Calculated properties

## Zr3IrRh2Zn3 (P31m), neutral N interstitial, 27-atom cell
r²SCAN+SOC results
density of states within about 0.4 eV of the Fermi level: 0.623 states/eV per atom

## Cu₂InS₃ (Cm)
HSE06 results
volume: 20.1 Å³/atom

## Hf₂TaNb₃N₆ (P3m1)
MS-B86bl results
density of states within about 0.4 eV of the Fermi level: 0.263 states/eV per atom

## Pt₄S₂Se₃Te₃ (Pm)
optB86b-vdW results
density of states within about 0.4 eV of the Fermi level: 0.304 states/eV per atom